Relaxed structures from a DFT study of Si on Ge's site at the perfect screw dislocation in Ge (Fd-3m)

They can include metastable forms and reference structures, such as a clean host or a free molecule. Learned potentials proposed many of the starting structures, and made any amorphous part.

The defect in the dipole's cell (Ge575Si, charge -2), relaxed in r2SCAN:
576
Lattice="21.2816 -19.7002 2.0054 20.7081 19.7002 -2.014 0 0 16.0607" pbc="T T T"
Ge 30.174 10.253 -1.006
Ge 27.84 9.48 -0.771
Ge 13.866 6.903 -0.656
Ge 13.873 9.361 -0.718
Ge 25.523 6.196 -0.559
Ge 16.19 10.205 -0.579
Ge 23.176 10.287 -0.564
Ge 25.489 13.592 -0.605
Ge 18.554 6.138 -0.485
Ge 20.868 6.983 -0.473
Ge 20.859 9.443 -0.517
Ge 16.189 12.665 -0.548
Ge 23.169 12.748 -0.513
Ge 18.504 13.507 -0.468
Ge 18.586 3.681 -0.336
Ge 18.48 15.966 -0.329
Ge 20.783 16.823 -0.309
Ge 20.717 19.278 -0.054
Ge 16.446 0.38 -0.031
Ge 40.812 0.404 0.003
Ge 14.188 -0.476 0.054
Ge 5.837 0.481 0.1
Ge 30.097 0.524 0.261
Ge 25.753 -3.662 0.406
Ge 14.117 -2.939 0.369
Ge 5.709 2.926 0.379
Ge 36.063 3.613 0.39
Ge 33.749 2.738 0.519
Ge 28.07 -2.816 0.559
Ge 8.042 3.672 0.623
Ge 11.827 -6.296 0.742
Ge 11.838 -3.876 0.657
Ge 8.046 6.152 0.733
Ge 30.462 -6.967 0.876
Ge 31.352 6.968 0.88
Ge 10.36 9.421 1.012
Ge 31.358 9.427 0.951
Ge 9.472 -6.988 1.079
Ge 10.361 6.954 1.09
Ge 32.775 -6.161 1.232
Ge 29 6.27 1.215
Ge 12.696 10.196 1.24
Ge 32.777 -3.681 1.34
Ge 28.989 3.848 1.297
Ge 26.678 10.29 1.289
Ge 26.678 12.759 1.349
Ge 7.066 -2.768 1.437
Ge 12.752 2.797 1.407
Ge 15.051 6.106 1.402
Ge 17.364 9.401 1.446
Ge 24.351 9.473 1.426
Ge 15.014 13.482 1.446
Ge 22.043 6.168 1.542
Ge 17.371 6.942 1.496
Ge 24.358 7.013 1.46
Ge 19.681 10.244 1.49
Ge 19.671 12.702 1.534
Ge 21.985 13.548 1.52
Ge 4.754 -3.639 1.571
Ge 35.112 -2.944 1.586
Ge 26.708 2.921 1.592
Ge 15.07 3.644 1.56
Ge 10.753 -0.57 1.674
Ge 19.761 2.858 1.707
Ge 22.067 3.708 1.684
Ge 21.951 16.005 1.668
Ge 34.975 -0.498 1.856
Ge 26.643 0.458 1.908
Ge 17.541 -0.453 2.038
Ge 24.383 -0.397 1.994
Ge 2.291 0.439 1.99
Ge 12.97 0.37 1.97
Ge 19.842 0.404 1.985
Ge 37.293 0.372 1.98
Ge 6.965 -0.34 2.132
Ge 20.039 -16.841 2.272
Ge 22.343 -15.984 2.293
Ge 22.238 -3.698 2.3
Ge 17.595 -2.91 2.273
Ge 24.542 -2.844 2.344
Ge 37.252 2.821 2.348
Ge 22.319 -13.525 2.432
Ge 19.955 -7.001 2.437
Ge 22.269 -6.155 2.449
Ge 15.289 -3.757 2.378
Ge 4.54 3.745 2.391
Ge 17.651 -12.769 2.475
Ge 24.633 -12.682 2.514
Ge 17.646 -10.307 2.526
Ge 24.633 -10.223 2.544
Ge 19.963 -9.461 2.48
Ge 15.301 -6.214 2.521
Ge 15.331 -13.616 2.565
Ge 26.956 -6.92 2.623
Ge 10.625 -2.899 2.602
Ge 12.984 -9.5 2.731
Ge 26.949 -9.378 2.685
Ge 12.989 -7.049 2.737
Ge 29.313 -3.651 2.696
Ge 32.544 3.634 2.657
Ge 29.294 -6.123 2.821
Ge 9.197 3.008 2.757
Ge 32.543 6.102 2.809
Ge 30.105 0.587 2.92
Ge 9.099 0.598 3.048
Ge 30.177 10.265 3.015
Ge 33.98 -7.05 3.238
Ge 8.301 -6.127 3.156
Ge 30.198 2.997 3.221
Ge 11.548 6.114 3.168
Ge 8.317 -3.654 3.285
Ge 11.547 3.644 3.319
Ge 27.847 7.014 3.289
Ge 13.864 9.401 3.304
Ge 27.848 9.476 3.274
Ge 31.624 -2.898 3.375
Ge 13.871 6.934 3.366
Ge 16.19 10.214 3.436
Ge 23.173 10.279 3.45
Ge 25.486 13.58 3.398
Ge 18.547 6.13 3.528
Ge 25.524 6.2 3.463
Ge 20.863 6.976 3.538
Ge 20.856 9.435 3.496
Ge 16.182 12.671 3.466
Ge 23.168 12.739 3.499
Ge 18.496 13.516 3.549
Ge 36.284 -3.76 3.591
Ge 3.547 -2.837 3.638
Ge 16.264 2.819 3.626
Ge 25.541 3.743 3.596
Ge 38.591 -2.913 3.699
Ge 23.238 2.893 3.714
Ge 18.575 3.67 3.676
Ge 18.472 15.976 3.69
Ge 20.776 16.827 3.711
Ge 38.531 -0.455 3.933
Ge 27.974 -0.345 3.86
Ge 3.379 -0.391 3.988
Ge 21.01 -0.42 4.022
Ge 16.308 0.371 3.991
Ge 23.294 0.439 3.992
Ge 33.969 0.367 3.997
Ge 40.833 0.402 3.989
Ge 20.691 19.28 3.989
Ge 13.99 -0.493 4.102
Ge 5.635 0.466 4.082
Ge 23.519 -16.806 4.274
Ge 18.858 -16.031 4.314
Ge 18.765 -3.73 4.298
Ge 21.071 -2.876 4.276
Ge 31.754 -0.572 4.303
Ge 21.146 -12.721 4.45
Ge 18.789 -6.189 4.437
Ge 25.745 -3.64 4.418
Ge 14.116 -2.941 4.383
Ge 5.707 2.927 4.395
Ge 36.062 3.639 4.42
Ge 18.83 -13.57 4.46
Ge 25.805 -13.499 4.525
Ge 21.139 -10.26 4.49
Ge 16.478 -9.491 4.549
Ge 23.458 -9.416 4.536
Ge 16.476 -7.031 4.516
Ge 23.453 -6.954 4.484
Ge 28.06 -2.776 4.545
Ge 14.162 -12.792 4.622
Ge 25.772 -6.107 4.582
Ge 11.783 -3.688 4.634
Ge 33.747 2.789 4.572
Ge 28.128 -12.684 4.696
Ge 14.164 -10.336 4.689
Ge 28.129 -10.227 4.71
Ge 11.782 -6.168 4.744
Ge 7.986 3.86 4.679
Ge 8.001 6.28 4.764
Ge 30.465 -6.985 4.898
Ge 31.358 6.949 4.885
Ge 30.458 -9.445 4.968
Ge 10.364 9.429 5.029
Ge 31.356 9.414 4.961
Ge 9.467 -6.971 5.104
Ge 10.357 6.969 5.1
Ge 32.821 -6.297 5.235
Ge 29.044 6.143 5.246
Ge 32.837 -3.878 5.32
Ge 12.692 10.213 5.289
Ge 26.661 10.314 5.301
Ge 7.074 -2.808 5.418
Ge 29.044 3.662 5.356
Ge 15.05 6.091 5.414
Ge 24.345 9.471 5.442
Ge 26.661 12.77 5.367
Ge 12.763 2.758 5.451
Ge 17.37 6.937 5.511
Ge 24.349 7.012 5.476
Ge 17.364 9.399 5.459
Ge 19.683 10.242 5.503
Ge 19.676 12.704 5.544
Ge 15.016 13.482 5.471
Ge 21.992 13.552 5.532
Ge 4.759 -3.658 5.572
Ge 35.115 -2.945 5.601
Ge 26.71 2.921 5.61
Ge 15.078 3.624 5.578
Ge 22.035 6.171 5.556
Ge 9.068 0.553 5.692
Ge 19.754 2.859 5.718
Ge 22.06 3.712 5.695
Ge 21.962 16.013 5.679
Ge 35.187 -0.484 5.912
Ge 26.842 0.475 5.894
Ge 17.537 -0.456 6.002
Ge 6.852 -0.385 5.997
Ge 24.521 -0.388 6.006
Ge 19.82 0.403 5.971
Ge 37.442 0.373 6.005
Ge 12.856 0.326 6.133
Ge 2.284 0.436 6.058
Ge 20.044 -16.845 6.282
Ge 22.348 -15.994 6.304
Ge 22.249 -3.687 6.319
Ge 17.587 -2.911 6.279
Ge 22.325 -13.534 6.445
Ge 15.285 -3.763 6.397
Ge 24.56 -2.836 6.371
Ge 37.275 2.819 6.354
Ge 4.537 3.744 6.404
Ge 17.655 -12.757 6.493
Ge 24.639 -12.688 6.529
Ge 17.651 -10.297 6.543
Ge 19.967 -9.453 6.498
Ge 19.961 -6.993 6.456
Ge 15.301 -6.219 6.528
Ge 22.276 -6.147 6.467
Ge 15.337 -13.599 6.594
Ge 24.632 -10.23 6.559
Ge 26.951 -6.949 6.63
Ge 9.198 2.879 6.624
Ge 12.978 -9.5 6.715
Ge 26.957 -9.415 6.693
Ge 12.979 -7.039 6.7
Ge 29.275 -3.659 6.679
Ge 32.506 3.636 6.706
Ge 29.274 -6.129 6.829
Ge 10.626 -3.024 6.765
Ge 32.523 6.108 6.835
Ge 31.723 -0.615 6.946
Ge 30.174 10.252 7.024
Ge 10.726 -0.614 7.06
Ge 8.281 -6.124 7.181
Ge 31.625 -3.024 7.242
Ge 11.528 6.106 7.176
Ge 33.975 -7.03 7.31
Ge 8.278 -3.657 7.331
Ge 11.509 3.634 7.301
Ge 27.837 7.027 7.253
Ge 13.872 9.363 7.313
Ge 27.84 9.478 7.258
Ge 30.201 2.874 7.391
Ge 13.866 6.904 7.375
Ge 25.49 13.592 7.425
Ge 18.555 6.138 7.545
Ge 25.524 6.194 7.471
Ge 20.86 9.442 7.513
Ge 16.19 10.205 7.451
Ge 23.176 10.287 7.466
Ge 16.189 12.665 7.482
Ge 23.17 12.748 7.517
Ge 36.281 -3.762 7.605
Ge 3.568 -2.841 7.644
Ge 25.535 3.738 7.615
Ge 20.869 6.983 7.557
Ge 18.503 13.508 7.562
Ge 38.584 -2.911 7.727
Ge 16.282 2.827 7.651
Ge 23.229 2.893 7.721
Ge 18.587 3.681 7.694
Ge 18.48 15.966 7.701
Ge 20.783 16.823 7.721
Ge 33.856 0.321 7.861
Ge 38.528 -0.457 8.006
Ge 3.52 -0.39 8.01
Ge 20.983 -0.42 8.01
Ge 27.86 -0.386 8.03
Ge 16.447 0.38 7.999
Ge 23.285 0.436 7.958
Ge 40.81 0.404 8.034
Ge 20.716 19.278 7.977
Ge 14.189 -0.476 8.084
Ge 5.836 0.48 8.13
Ge 23.512 -16.805 8.299
Ge 18.87 -16.023 8.325
Ge 18.757 -3.725 8.31
Ge 21.063 -2.875 8.288
Ge 30.078 0.547 8.334
Ge 25.754 -3.66 8.438
Ge 14.117 -2.939 8.399
Ge 5.708 2.926 8.409
Ge 36.069 3.62 8.422
Ge 18.838 -13.566 8.472
Ge 25.808 -13.498 8.549
Ge 21.151 -12.72 8.46
Ge 21.142 -10.261 8.503
Ge 23.459 -9.418 8.55
Ge 16.466 -7.031 8.533
Ge 23.452 -6.959 8.5
Ge 18.781 -6.185 8.452
Ge 14.146 -12.778 8.642
Ge 16.473 -9.491 8.566
Ge 25.772 -6.122 8.595
Ge 28.072 -2.814 8.592
Ge 33.757 2.75 8.554
Ge 14.146 -10.31 8.703
Ge 11.838 -3.876 8.687
Ge 8.041 3.672 8.654
Ge 28.122 -12.663 8.763
Ge 28.126 -10.209 8.756
Ge 11.827 -6.296 8.772
Ge 8.046 6.152 8.764
Ge 30.461 -6.968 8.907
Ge 31.352 6.969 8.911
Ge 30.462 -9.435 8.986
Ge 10.36 9.42 9.043
Ge 31.358 9.428 8.982
Ge 9.472 -6.989 9.109
Ge 10.361 6.954 9.121
Ge 28.998 6.275 9.249
Ge 32.774 -6.162 9.268
Ge 28.986 3.855 9.334
Ge 12.696 10.196 9.273
Ge 26.678 10.289 9.318
Ge 32.776 -3.681 9.381
Ge 12.752 2.797 9.437
Ge 15.051 6.106 9.432
Ge 26.678 12.758 9.379
Ge 7.066 -2.768 9.467
Ge 17.371 6.942 9.526
Ge 24.358 7.013 9.489
Ge 17.364 9.401 9.476
Ge 24.351 9.472 9.456
Ge 19.681 10.243 9.52
Ge 15.015 13.481 9.477
Ge 4.755 -3.639 9.601
Ge 35.112 -2.943 9.618
Ge 26.707 2.921 9.625
Ge 15.07 3.644 9.589
Ge 22.043 6.168 9.572
Ge 19.672 12.702 9.564
Ge 21.985 13.547 9.55
Ge 10.754 -0.57 9.704
Ge 19.761 2.858 9.737
Ge 22.067 3.708 9.714
Ge 21.952 16.005 9.698
Ge 34.978 -0.498 9.898
Ge 26.636 0.459 9.943
Ge 24.378 -0.397 10.027
Ge 2.29 0.439 10.02
Ge 12.97 0.37 10
Ge 19.843 0.404 10.014
Ge 37.296 0.372 10.017
Ge 17.542 -0.453 10.067
Ge 6.966 -0.34 10.162
Ge 20.039 -16.841 10.302
Ge 22.343 -15.984 10.323
Ge 22.237 -3.697 10.331
Ge 17.595 -2.91 10.303
Ge 15.29 -3.757 10.408
Ge 24.541 -2.843 10.375
Ge 37.254 2.822 10.38
Ge 4.54 3.745 10.422
Ge 22.32 -13.525 10.462
Ge 17.654 -12.766 10.505
Ge 24.634 -12.681 10.544
Ge 19.964 -9.46 10.51
Ge 19.955 -7 10.467
Ge 22.269 -6.154 10.48
Ge 15.334 -13.611 10.596
Ge 17.648 -10.305 10.556
Ge 24.633 -10.222 10.575
Ge 15.301 -6.213 10.551
Ge 10.625 -2.899 10.633
Ge 26.95 -9.377 10.716
Ge 26.957 -6.918 10.653
Ge 29.315 -3.647 10.73
Ge 32.545 3.637 10.691
Ge 12.984 -9.499 10.762
Ge 12.989 -7.048 10.767
Ge 9.198 3.008 10.787
Ge 32.543 6.104 10.84
Ge 29.295 -6.12 10.852
Ge 30.102 0.592 10.99
Ge 30.177 10.266 11.045
Ge 9.099 0.597 11.078
Ge 8.301 -6.127 11.186
Ge 11.548 6.113 11.199
Ge 33.98 -7.049 11.273
Ge 8.318 -3.655 11.315
Ge 30.196 3.005 11.258
Ge 11.548 3.643 11.349
Ge 27.845 7.019 11.321
Ge 13.866 9.399 11.334
Ge 27.847 9.48 11.306
Ge 31.623 -2.887 11.418
Ge 13.871 6.933 11.397
Ge 25.486 13.58 11.428
Ge 25.523 6.201 11.494
Ge 20.856 9.435 11.526
Ge 16.191 10.213 11.467
Ge 23.173 10.279 11.48
Ge 16.184 12.67 11.497
Ge 23.168 12.739 11.529
Ge 36.287 -3.762 11.621
Ge 25.539 3.745 11.627
Ge 18.547 6.13 11.558
Ge 20.863 6.976 11.568
Ge 18.498 13.515 11.579
Ge 38.592 -2.913 11.73
Ge 3.547 -2.837 11.668
Ge 16.264 2.819 11.656
Ge 23.237 2.894 11.745
Ge 18.575 3.67 11.706
Ge 18.474 15.975 11.721
Ge 20.778 16.827 11.741
Ge 27.964 -0.342 11.897
Ge 38.532 -0.455 11.968
Ge 3.38 -0.392 12.018
Ge 16.308 0.371 12.021
Ge 23.289 0.44 12.023
Ge 33.963 0.364 12.036
Ge 40.834 0.402 12.021
Ge 20.694 19.28 12.02
Ge 13.99 -0.493 12.132
Ge 21.006 -0.42 12.053
Ge 5.636 0.466 12.111
Ge 23.519 -16.806 12.304
Ge 18.86 -16.03 12.345
Ge 18.764 -3.73 12.329
Ge 21.07 -2.876 12.307
Ge 25.743 -3.639 12.449
Ge 14.116 -2.941 12.414
Ge 31.748 -0.567 12.392
Ge 5.707 2.927 12.425
Ge 18.831 -13.57 12.491
Ge 21.147 -12.721 12.48
Ge 21.14 -10.26 12.521
Ge 16.475 -7.03 12.547
Ge 23.453 -6.953 12.514
Ge 18.789 -6.188 12.468
Ge 36.063 3.64 12.45
Ge 25.806 -13.498 12.556
Ge 16.479 -9.49 12.58
Ge 23.459 -9.416 12.566
Ge 25.772 -6.106 12.613
Ge 28.057 -2.772 12.577
Ge 33.748 2.789 12.604
Ge 14.163 -12.791 12.653
Ge 28.128 -12.684 12.727
Ge 14.164 -10.335 12.719
Ge 28.129 -10.226 12.74
Ge 11.784 -3.688 12.665
Ge 7.986 3.86 12.709
Ge 11.782 -6.168 12.774
Ge 8.001 6.28 12.794
Ge 30.467 -6.984 12.928
Ge 31.357 6.951 12.916
Ge 30.459 -9.444 12.999
Ge 31.355 9.415 12.992
Ge 9.466 -6.97 13.135
Ge 10.357 6.968 13.13
Ge 10.364 9.428 13.06
Ge 32.82 -6.294 13.27
Ge 29.042 6.149 13.278
Ge 12.693 10.21 13.318
Ge 26.66 10.315 13.332
Ge 32.837 -3.873 13.356
Ge 7.074 -2.808 13.448
Ge 29.041 3.669 13.387
Ge 15.05 6.09 13.445
Ge 26.661 12.772 13.399
Ge 12.763 2.758 13.482
Ge 17.37 6.936 13.542
Ge 24.348 7.013 13.506
Ge 17.365 9.399 13.49
Ge 24.345 9.472 13.473
Ge 19.684 10.242 13.534
Ge 15.017 13.481 13.501
Ge 4.76 -3.659 13.602
Ge 35.118 -2.947 13.63
Ge 26.708 2.923 13.641
Ge 15.078 3.623 13.608
Ge 22.034 6.171 13.586
Ge 19.677 12.703 13.574
Ge 21.992 13.552 13.563
Ge 9.068 0.553 13.722
Ge 19.753 2.859 13.749
Ge 22.059 3.713 13.726
Ge 21.963 16.012 13.709
Ge 35.185 -0.488 13.945
Ge 26.832 0.475 13.927
Ge 17.535 -0.456 14.033
Ge 6.852 -0.385 14.027
Ge 24.514 -0.388 14.037
Ge 19.818 0.403 14.003
Ge 37.44 0.372 14.039
Ge 2.286 0.437 14.088
Ge 12.856 0.326 14.163
Ge 20.045 -16.844 14.313
Ge 22.349 -15.993 14.334
Ge 22.247 -3.687 14.35
Ge 17.587 -2.911 14.31
Ge 15.284 -3.762 14.428
Ge 24.557 -2.836 14.401
Ge 37.274 2.817 14.385
Ge 4.538 3.744 14.434
Ge 22.326 -13.532 14.476
Ge 17.656 -12.757 14.524
Ge 19.967 -9.453 14.528
Ge 19.96 -6.994 14.486
Ge 22.276 -6.147 14.497
Ge 15.338 -13.599 14.624
Ge 24.64 -12.686 14.56
Ge 17.651 -10.297 14.573
Ge 24.634 -10.228 14.589
Ge 15.301 -6.219 14.559
Ge 12.978 -9.499 14.746
Ge 26.959 -9.411 14.723
Ge 12.979 -7.039 14.731
Ge 26.955 -6.943 14.661
Ge 29.282 -3.648 14.707
Ge 9.198 2.879 14.654
Ge 32.506 3.636 14.733
Ge 10.626 -3.023 14.795
Ge 29.28 -6.121 14.858
Ge 32.523 6.108 14.864
Si 31.732 -0.619 14.984
Ge 10.726 -0.614 15.09
Ge 8.281 -6.124 15.211
Ge 11.528 6.106 15.207
Ge 33.977 -7.033 15.339
Ge 31.63 -2.984 15.269
Ge 11.509 3.633 15.331
Ge 27.835 7.029 15.285
Ge 8.278 -3.657 15.361
Ge 30.203 2.866 15.412
Ge 36.282 -3.763 15.635
Ge 25.534 3.739 15.646
Ge 3.569 -2.841 15.674
Ge 16.282 2.827 15.682
Ge 38.585 -2.912 15.756
Ge 23.229 2.893 15.752
Ge 33.823 0.302 15.88
Ge 38.531 -0.458 16.036
Ge 3.521 -0.39 16.04
Ge 20.981 -0.421 16.042
Ge 23.282 0.436 15.989
Ge 27.863 -0.389 16.053
Ge 23.513 -16.805 16.33
Ge 18.757 -3.725 16.341
Ge 21.062 -2.875 16.318
Ge 18.87 -16.024 16.356
Ge 18.838 -13.566 16.503
Ge 21.151 -12.72 16.491
Ge 21.142 -10.262 16.534
Ge 23.452 -6.959 16.53
Ge 18.781 -6.185 16.482
Ge 25.809 -13.498 16.58
Ge 16.473 -9.491 16.596
Ge 23.459 -9.418 16.58
Ge 16.466 -7.032 16.564
Ge 25.772 -6.123 16.625
Ge 14.146 -12.778 16.672
Ge 14.146 -10.31 16.733
Ge 28.123 -12.662 16.793
Ge 28.126 -10.208 16.786
Ge 30.463 -9.434 17.015
